{"compound": "KLiGeCl₆", "space_group": "No. 216", "method": "LDA+SOC", "remark": "doubtful", "hole mass (harmonic mean over directions) [m_e]": 1.094}
{"compound": "Ra2SrCaBr8", "space_group": "C2/m", "method": "r2SCAN+rVV10+SOC", "volume [Å³/atom]": 36}
{"compound": "HfTaW₄C₄", "space_group": "No. 10", "method": "hybrid DFT (HSE06)", "formation energy [eV/atom]": -0.3}
{"compound": "Ti₃AlB₄", "space_group": "No. 47", "method": "DFT-PBEsol", "formation energy [eV/atom]": -0.9}